Computed values

Crystal & Space group & System & Method & Remark & Result \\
\hline
monoclinic ordered Ba0.2Sr0.8O & C2/m & - & r²SCAN+rVV10 & - & mass density 5.31 g/cm³; E_compound − E_competing phases 17 meV/atom; cohesive energy 5.41 eV per atom \\
η-phase (Nb3Ni2Si) & - & (1 1 1) surface & r²SCAN & on the NbNi side of (111), with the saddle 0.87 eV below the gas & activation barrier E_a for dissociative adsorption of H2O(g) calculated with the r2SCAN functional 0.00 eV \\